C4H6Cl10Sn4 in P-1, no. 2 by PET-MAD-S 1.6+D3(BJ) (machine-learned potential) → shear modulus (Hill average) 4.15 GPa, Young's modulus (Hill average) 10.67 GPa, Poisson's ratio (Hill average) 0.286
RuPt3Al4 in P4/mmm by r2SCAN → energy of formation -1.0 eV per atom
PI5 in P4/nmm, no. 129, at 2 GPa by r2SCAN+D3(BJ) (remark: doubtful) → density of states within about 0.4 eV of the Fermi level 0.588 states/eV per atom
Zr3NbAl2C2 in P-6m2, no. 187 by PBEsol → density of states within about 0.4 eV of the Fermi level 0.422 states/eV per atom, energy relative to the P3m1 order 2.454 meV/atom